Crystal	Symmetry	System	Functional	Result
monoclinic silicon diselenide (SiSe2)	P21/c	F_Se, site 4e at 0.28 0.03 0.62	DD-RSH-CAM	(+/-) charge transition level above the VBM 2.43 eV; (+/-) charge transition level below the CBM 1.34 eV
orthorhombic sodium trithiophosphate (Na3POS3)	Cmc21	(010) face, Na2S-terminated, with NaS2 beneath, from the bulk band edges	r2SCAN	ionization energy 5.38 eV